1. O5 Ru1 W1(100) surface (space group Pmma), 7.7 Å film: rev-vdW-DF2 (remark: doubtful: it includes the strain energy of another functional's geometry) surface energy γ 0.97 J m-2
2. Ge2 Mg1 O6 Sn1(001) surface (space group C2/c), 10.7 Å film: LDA (remark: doubtful: it includes the strain energy of another functional's geometry) surface energy γ 0.87 J m-2
3. S4 Sn1 V1(110) surface (space group Imma), 7.4 Å film: PBEsol surface energy γ 0.25 J m-2
4. Au1 Bi2 Sn1(100) surface (space group Pmmn), 7.8 Å film: r2SCAN surface energy γ 0.44 J m-2
5. As3 Ga1 In3 N1(010) surface (space group Cm), 4.0 Å film: r2SCAN surface energy γ 0.40 J m-2
6. Al1 Rh5 Ti4(110) surface (space group P4/mmm), 4.1 Å film: BEEF-vdW (remark: doubtful: it includes the strain energy of another functional's geometry) surface energy γ 1.90 J m-2
7. Ru1 V2(101̄1) surface (space group P3̄m1), 10.7 Å film: r²SCAN+D3(BJ) surface energy γ 3.79 J m-2
8. Nb₂O₃ (niobium sesquioxide) (space group C2/c), (110) face, 8.8 Å film: PBEsol surface energy γ 1.84 J m-2